Calculated properties

[DD-PBE0 on HSE06 geometries] bixbyite In2O3 (Ia-3, No. 206), complex of a vacancy on the In sublattice and a W dopant on an In site, net charge +1, electron spin 1/2, host In sites with 6 bonds to O averaging 2.18 Å and 6 averaging 2.19 Å, symmetry close to C1 (remark: this charge is never the stable one): spin population summed over all In atoms = -0.02 electrons, spin population summed over all O atoms = 1.02 electrons, spin population summed over all W atoms = 0.00 electrons